Al$_6$CuNi$_3$Pt$_2$ (Amm2, #38), neutral Al-site vacancy (V$_{\mathrm{Al}}$) (next to 6 Al, 4 Ni and 4 Pt), 24-atom supercell, elemental reference states
functional: HSE
remark: doubtful: it includes the strain energy of another functional's geometry
formation energy: 2.14 eV

Li2MnTeO6 (C2), neutral O vacancy (site 2 of 3), 30-atom cell, from the pure elements
functional: r²SCAN
formation energy: 2.67 eV

SnGe$_8$C (Cm, #8), neutral Ge self-interstitial (Ge$_{\mathrm{i}}$), 30-atom supercell, elemental reference states
functional: MACE-MPA-0 (machine-learned potential)
formation energy: -0.85 eV

SnGe9Si6 (R3m), neutral Sn-on-Si antisite (site 5 of 6), 48-atom cell, from the pure elements
functional: LDA
remark: doubtful: it includes the strain energy of another functional's geometry
formation energy: 0.07 eV

MnNb$_5$ (P4/mmm, #123), neutral Nb-site vacancy (V$_{\mathrm{Nb}}$) (next to 4 Mn and 10 Nb), Nb-rich limit, 24-atom supercell
functional: r2SCAN+SOC
remark: doubtful: it includes the strain energy of another functional's geometry
formation energy: 3.74 eV

Al$_5$Ni$_2$RhRu$_2$ (P4mm, #99), neutral Ru-site vacancy (V$_{\mathrm{Ru}}$) (8-fold site), 40-atom supercell, elemental reference states
functional: MACE-MPA-0 (machine-learned potential)
formation energy: 1.32 eV

La$_2$MgSi$_2$ (P4/mbm, #127), neutral Mg-site vacancy (V$_{\mathrm{Mg}}$), 30-atom supercell, elemental reference states
functional: r²SCAN
formation energy: 1.68 eV

Ag2CdP2S6, neutral P-on-Ag antisite in a sheet, 33-atom cell, from the pure elements
functional: r²SCAN
formation energy: 2.52 eV

Cd$_3$PbSe$_3$Te (Pmm2, #25), neutral Pb antisite on the Cd site (Pb$_{\mathrm{Cd}}$) (next to 2 Se and 2 Te), 32-atom supercell, elemental reference states
functional: GGA-PBEsol
formation energy: 0.88 eV

MgAuCu2 (P4/mmm), neutral Au vacancy, 32-atom cell, from the pure elements
functional: PET-MAD-S 1.6 (machine-learned potential)
formation energy: 1.67 eV

RbAlSbH (R3m), neutral Sb vacancy, 32-atom cell, from the pure elements
functional: LDA
remark: doubtful: it includes the strain energy of another functional's geometry
formation energy: 3.25 eV

FeK$_2$GeTe$_4$ (I-42m, #121), neutral Fe-site vacancy (V$_{\mathrm{Fe}}$), 32-atom supercell, elemental reference states
functional: LDA
remark: doubtful: it includes the strain energy of another functional's geometry
formation energy: 0.30 eV

HgAgF$_6$ (P-1, #2), neutral Hg self-interstitial (Hg$_{\mathrm{i}}$), 32-atom supercell, elemental reference states
functional: r²SCAN
remark: doubtful: it includes the strain energy of another functional's geometry
formation energy: -3.68 eV

ZnYAsO (R-3m, #166), neutral Y-site vacancy (V$_{\mathrm{Y}}$), 32-atom supercell, elemental reference states
functional: r²SCAN
formation energy: 7.17 eV

ordered In$_{0.5}$Ga$_{0.5}$S$_{0.125}$Se$_{0.875}$ (Cm, #8), neutral In-site vacancy (V$_{\mathrm{In}}$) (site 2 of 4), 48-atom supercell, elemental reference states
functional: rVV10
remark: doubtful: it relaxed to a cell whose proportions differ from the given one's by over 8%
formation energy: 2.01 eV

Pt$_4$HfS$_4$Se$_6$ (C2/m, #12), neutral Se-site vacancy (V$_{\mathrm{Se}}$) (site 1 of 3), 30-atom supercell, elemental reference states
functional: HSE06+D3(BJ)
remark: doubtful: it includes the strain energy of another functional's geometry
formation energy: 2.71 eV